Calculated properties

formula  symmetry  case  functional  remark  result
orthorhombic perovskite scandium chromite  -  -  DFT-PBEsol  not the ground state  heat of formation -2.8 eV per atom
Fe15Ni  Pm-3m  neutral Fe vacancy (site 1 of 4), 32-atom cell, Ni-rich  r2SCAN+rVV10  -  formation energy E_f 2.3 eV
Ba3Ag2  R-3  Cs substituting for Ba (14-fold site), 1 in 18  DFT-PBEsol  -  D(E) averaged from about 0.4 eV below to about 0.4 eV above E_F 0.961 states/eV per atom
Sn2BiSbSe5  Cm  (010) surface, 11.7 Å film  rVV10  doubtful: it includes the strain energy of another functional's geometry  surface formation energy 0.3 J/m^2
MnNi3Ga2  P-3m1, trigonal  -  DFT (r2SCAN)  -  elastic stiffness constant C13 85.95 GPa; elastic stiffness constant C33 297.7 GPa; elastic stiffness constant C44 39.45 GPa; largest atomic spin magnetic moment 3.804 μB; ν_VRH 0.381; longitudinal acoustic velocity (polycrystalline average) 5.046 km s⁻¹
Fr2AgInCl6  Fm-3m  Br substituting for Cl, 1 in 24  DFT-PBEsol  -  substitutional energy 0.3 eV
HfZrSSe3  P3m1, trigonal  neutral point defect O_i, 48-atom host supercell, chemical potentials taken from the elemental phases  r2SCAN+D3(BJ)  -  formation energy E_f -1.5 eV
V6RhCo  Pm-3, cubic  neutral point defect v_Rh, 32-atom host supercell, chemical potentials taken from the elemental phases  optB86b-vdW  doubtful: it includes the strain energy of another functional's geometry  formation energy E_f 4.4 eV
Gd2S3-type scandium oxide  -  (100) slab, 8.4 Å slab  DFT-PBEsol  -  surface formation energy 0.7 J/m^2
CsLiCd3O4  Cm, monoclinic  neutral point defect V_Cd (site 3 of 3), simulation box of 27 atoms  MVS  -  computed width of the largest electronic gap close to E_F 1.783 eV; computed energy separation between the highest filled and lowest empty states 0.000 eV
β-W-type Nb3In  -  -  DFT-PBEsol  -  D(E) averaged from about 0.4 eV below to about 0.4 eV above E_F 1.310 states/eV per atom
TiMnCo4  F-43m  neutral Ti vacancy, 24-atom cell  PBEsol+DMFT  -  maximum dynamically screened moment of a d shell in the paramagnetic state 3.647 μB; max. instantaneous d moment 3.786 μB